Simulation summary

(001)-oriented O3SZn4 surface in I-42m, no. 121, terminated by half a layer of Zn, with 2 O beneath and, on the other side, terminated by half a layer of Zn, with OS beneath by r²SCAN → mean surface energy 1.27 J/m², mean tensile surface stress averaged over directions -0.5 N/m
(001)-oriented AgAu3Sc surface in Cm, no. 8, terminated by half a layer of Au, with Ag beneath and, on the other side, terminated by half a layer of Au, with Au and Sc beneath by r²SCAN → mean surface energy 1.29 J/m², mean tensile surface stress averaged over directions 1.1 N/m
(110)-oriented Cu2In2STe3 surface in C2, no. 5, Cu-terminated, with Te beneath and, on the other side, Te-terminated, with In beneath by r2SCAN+rVV10 → mean surface energy 0.50 J/m², mean tensile surface stress averaged over directions 0.3 N/m
(101)-oriented Ni12P5 surface in I4/m, no. 87, P-terminated, with Ni beneath and, on the other side, terminated by 2 Ni, with NiP beneath by r²SCAN → mean surface energy 1.43 J/m², mean tensile surface stress averaged over directions 1.1 N/m
(110)-oriented LiMn2O4 surface in C2/m, no. 12, Mn-terminated, with Li beneath and, on the other side, Li-terminated, with 3 O beneath by r2SCAN+U → mean surface energy 1.14 J/m², empty surface states below conduction bottom 0.19 eV, mean tensile surface stress averaged over directions 0.8 N/m
(001)-oriented BaCa3Zn2 surface in P4mm, no. 99, Ba-terminated, with Zn beneath and, on the other side, Ca-terminated, with Zn, Ca and Ca beneath by r²SCAN → mean surface energy 0.37 J/m², mean tensile surface stress averaged over directions 0.1 N/m
(110)-oriented Al3C4Y5 surface in P4/mbm, no. 127, Al-terminated, with C beneath and, on the other side, Y2C-terminated, with 2 Al beneath by r²SCAN → mean surface energy 1.41 J/m², mean tensile surface stress averaged over directions 1.4 N/m
BiAlS2 in C2/c, (20-1) surface, ending in S over Al and, on the other side, ending in Bi over S by r²SCAN → mean surface energy 0.47 J/m², mean tensile surface stress averaged over directions 0.9 N/m
(0001)-oriented BaCu2Ga surface in R-3m, no. 166, Ba-terminated, with Cu beneath and, on the other side, Cu-terminated, with Ga beneath by r²SCAN → mean surface energy 0.83 J/m², mean tensile surface stress averaged over directions 0.0 N/m
(110)-oriented Hg3S4Zn surface in P-43m, no. 215, HgZnS2-terminated, with S beneath and, on the other side, S-terminated, with 2 Hg beneath by r2SCAN+rVV10 → mean surface energy 0.43 J/m², mean tensile surface stress averaged over directions 0.2 N/m
Mg2NiRh5B2 in P4/mbm, (210) surface, ending in Mg over Mg and NiRh3 and, on the other side, ending in Rh2B2 over Rh by r²SCAN → mean surface energy 2.08 J/m², mean tensile surface stress averaged over directions 1.4 N/m
(011)-oriented C2LaNi surface in Amm2, no. 38, terminated by half a layer of La, with C beneath and, on the other side, terminated by half a layer of La, with Ni beneath by r²SCAN → mean surface energy 1.58 J/m², mean tensile surface stress averaged over directions 0.3 N/m
Eu2AuGe3 in Fmmm, (010) surface, ending in AuGe3 over 2 Eu and, on the other side, ending in 2 Eu over AuGe3 by r²SCAN → mean surface energy 1.15 J/m², mean tensile surface stress averaged over directions 0.2 N/m
(110)-oriented Co5Ga surface in C2/m, no. 12, Co-terminated, with Co, Co, Co and Co beneath and, on the other side, Ga-terminated, with Co beneath by r²SCAN → mean surface energy 2.25 J/m², mean tensile surface stress averaged over directions 2.2 N/m
(001)-oriented AgLaMg11 surface in C2/m, no. 12, terminated by 2 Mg, with 2 Mg and MgAg beneath and, on the other side, LaMg2-terminated, with 2 Mg beneath by r²SCAN → mean surface energy 0.95 J/m², mean tensile surface stress averaged over directions 0.6 N/m
Bi4SiTe7 in P-3m1, (0001) surface, ending in Te over Bi and Te by r2SCAN+rVV10 → mean surface energy 0.16 J/m², cleavage energy 19.7 meV/Å², mean tensile surface stress averaged over directions 0.2 N/m
(100)-oriented C15b Cu5Zr surface, Cu-terminated, with 2 Cu beneath and, on the other side, terminated by 2 Cu, with Zr beneath by r²SCAN → mean surface energy 1.81 J/m², mean tensile surface stress averaged over directions 1.7 N/m
B2 YZn in Pm-3m, (100) surface, ending in Zn over Y and, on the other side, ending in Y over Zn by r²SCAN → mean surface energy 1.40 J/m², mean tensile surface stress averaged over directions 0.9 N/m
(001)-oriented As4CoNi surface in P2/m, no. 10, As-terminated, with Co beneath and, on the other side, As-terminated, with Ni beneath by r²SCAN → mean surface energy 1.30 J/m², mean tensile surface stress averaged over directions 0.8 N/m
Cu2GaAlSe4 in I-4, (101) surface, ending in Cu over Se, Cu, Se and Ga and, on the other side, ending in Se over Al, Se and Ga by r²SCAN → mean surface energy 0.50 J/m², mean tensile surface stress averaged over directions 0.0 N/m
(111)-oriented cubic Laves phase LaMg2 surface, terminated by half a layer of La, with Mg beneath and, on the other side, terminated by half a layer of La, with 3 Mg beneath by r²SCAN → mean surface energy 0.96 J/m², mean tensile surface stress averaged over directions 0.4 N/m
GdCoSi3 in I4mm, (101) surface, ending in half a plane of Gd over Si by r²SCAN → mean surface energy 1.54 J/m², mean tensile surface stress averaged over directions 1.7 N/m
BaYCo2O5 in Pmma, (101) surface, ending in half a plane of O over O and O by r²SCAN → mean surface energy 0.89 J/m², mean tensile surface stress averaged over directions 1.3 N/m
(001)-oriented AlBa4Zn3 surface in Pmm2, no. 25, Ba-terminated, with Zn and Zn beneath and, on the other side, Ba-terminated, with Zn and Al beneath by r²SCAN → mean surface energy 0.36 J/m², mean tensile surface stress averaged over directions 0.8 N/m